monoclinic HfO2 [#14], pair made of a S-on-O substitution and a W-on-Hf substitution, charge 0, spin 1, on the O site with 3 Hf at a mean 2.08 Å, about C1 symmetry, nucleus: Hf with 7 O at 2.04 to 2.25 Å, 3.34 Å from the atom with the most spin
functional: HSE06
remark: hardly checked against measurements for such a metal; the isotropic part lacks core polarization
smallest-magnitude principal value of the ¹⁷⁷Hf hyperfine tensor: 8.19 MHz
principal component of A(¹⁷⁷Hf) with the second-largest magnitude: 8.74 MHz
¹⁷⁷Hf A-tensor eigenvalue of largest magnitude: 9.21 MHz

hafnon (HfSiO4), pair made of a F-on-O substitution and an O vacancy, charge -2, spin 1/2, about Cs symmetry, nucleus: Hf with 6 O at 2.09 to 2.33 Å and 1 F at 2.23 Å, 3.4 Å from the atom with the most spin
functional: HSE06
remark: hardly checked against measurements for such a metal; the orbital term is left out, and may be large; the isotropic part lacks core polarization
smallest-magnitude principal value of the ¹⁷⁷Hf hyperfine tensor: -14.4 MHz
principal component of A(¹⁷⁷Hf) with the second-largest magnitude: -15.5 MHz
¹⁷⁷Hf A-tensor eigenvalue of largest magnitude: -16.7 MHz